Crystal; Space group; System; Method; Remark; Surface formation energy [J m-2]
Ru2SrGe2(103) surface; I4/mmm, tetragonal; top layer Ru, then Ge; r²SCAN; -; 1.34
tetragonal MoSrO4(101) surface; -; top layer O, then O, Mo and O; r²SCAN; -; 0.77
Pd2Se; C2/c; (010) surface, ending in Se over 2 Pd; r²SCAN; -; 0.77
CuC2N3(010) surface; Cmcm, orthorhombic; top layer N, then 2 C; r2SCAN+rVV10; -; 0.21
AgAsSeS; Pm; (010) surface, ending in half a plane of AgSe over AsS; r²SCAN; -; 0.34
IrSrSi2(001) surface; Cmcm, orthorhombic; top layer IrSrSi2, then IrSrSi2; r²SCAN; -; 1.09
GdNiGe3; Cmmm; (131) surface, ending in NiGe3 over 2 Gd; r²SCAN; -; 1.08
TaRuP; Pnma; (100) surface, ending in P over Ru; r²SCAN; -; 2.51
Rb2HgO2; I4/mmm; (101) surface, ending in Rb over O; r²SCAN; -; 0.33
LaGaOS2; Pbcm; (011) surface, ending in GaS over La; r²SCAN; -; 0.70
CuBiS2(100) surface; Pnma, orthorhombic; top layer S, then S and Bi2Cu2; r2SCAN+rVV10; -; 0.56
AgIrY2C(001) surface; P4/mmm, tetragonal; top layer a half layer of IrAg, then Y2C; r²SCAN; -; 2.03
Ge2Se3; R-3m; (01-15) surface, ending in Se over Ge2Se; r2SCAN+rVV10; -; 0.35
PtBa4(001) surface; P2/m, monoclinic; top layer Ba, then Ba and Pt; r2SCAN+rVV10; -; 0.32
RuFeSrO6(11-22) surface; P312, trigonal; top layer O, then 2 O; r2SCAN+U; -; 0.58
VTiO4(001) surface; C2/m, monoclinic; top layer O, then O and Ti; r2SCAN+U; -; 0.87
TmCo2B2C; I4/mmm; (112) surface, ending in B over TmCo2C; r²SCAN; -; 1.89
Sb4S3; R-3m; (0001) surface, ending in Sb over Sb and S; r2SCAN+rVV10; -; 0.21
FeGa4Al; I4/mcm; (001) surface, ending in half a plane of Al over 2 Ga; r²SCAN; -; 1.14
GaPdY2(10-1) surface; P2_1/m, monoclinic; top layer Y, then Y and Ga; r²SCAN; -; 0.95
Au4La3Ge4(100) surface; Immm, orthorhombic; top layer Au4La3Ge4, then Au4La3Ge4; r²SCAN; -; 1.22
In3PtPd2Zr3(10-10) surface; P-62m, hexagonal; top layer a half layer of ZrPtIn, then In; r²SCAN; -; 1.72
NbO2(001) surface; I4_1/amd, tetragonal; top layer NbO2, then NbO2; r²SCAN; -; 0.93
SrBa2BN3(100) surface; P4/mmm, tetragonal; top layer a half layer of Ba2N, then SrBN2; r²SCAN; The ionisation energy lies outside the usual range, so it may be wrong; 0.52